We ran GGA-PBE on AgCu2Sn (P-6m2) and found that its E_form is 0.2 eV/atom.